DFT results

- ZB GaAs, complex of a missing As atom and Sn substituting for Ga (v_As–Sn_Ga), q = +1, S = 1/2, approximate Cs symmetry: DFT-HSE06 (remark: this charge is never the stable one) total spin population on the As atoms 0.35 electrons, total spin population on the Ga atoms 0.56 electrons, total spin population on the Sn atoms 0.09 electrons